* CsF<sub>6</sub>InNi in Imma: HSE06 calculated min. direct gap 4.82 eV
* InN<sub>3</sub>Ti<sub>4</sub> in P6<sub>3</sub>/mmc: r²SCAN ρλ along the worst axis 51.6 ×10⁻¹⁶ Ω m²